Calculated properties

Al₂Sc₂BN₅ (space group R3m) by PET-MAD-S 1.6 (machine-learned potential) => energy of formation -1.28 eV per atom
Zr₂VN₃ (space group I4/mmm) by MACE-MPA-0 (machine-learned potential) => energy of formation -1.45 eV per atom
Zr2VCo3Si3 (space group Amm2) by DFT (PBE) => energy of formation -0.72 eV per atom
PdPtSi₂ (space group Pmc2₁) by DFT (r2SCAN) (remark: doubtful: it includes the strain energy of another functional's geometry) => energy of formation -0.60 eV per atom